* the reaction SiSiSi* → Si2* + Si* on Ru(0001): rev-vdW-DF2 (remark: this method missed its lab check; an adsorbate's atoms are at most weakly bonded to each other) activation energy from the adsorbed reactant 0.18 eV
* the reaction CH2C(C)O* → CHC(C)O* + H* on Mo(111): rev-vdW-DF2 (remark: this method missed its lab check) activation energy from the adsorbed reactant 0.91 eV
* the reaction cyclo[C(CH)CHCHCHCH]* → cyclo[C(C)CHCHCHCH]* + H* on Ir(211): optB88-vdW//rev-vdW-DF2 (remark: the same calculation in rev-vdW-DF2 missed its lab check) activation energy from the adsorbed reactant 0.50 eV
* elementary step CHCHCHC* → CHCHC* + CH* on CoSi(100) with mixed Co/Si termination: optB88-vdW//rev-vdW-DF2 (remark: the same calculation in rev-vdW-DF2 missed its lab check) activation energy from the adsorbed reactant 1.45 eV